DFT results

## Al$_{3}$PAs$_{2}$ (0 1 0) in No. 9, 11.9 Å thick
SCAN results
remark: doubtful: it includes the strain energy of another functional's geometry
surface energy: 0.97 J/m2

## Co3Ru in P63/mmc, (0001) surface, 8.0 Å film
PBE results
remark: doubtful: it includes the strain energy of another functional's geometry
surface energy: 2.32 J/m2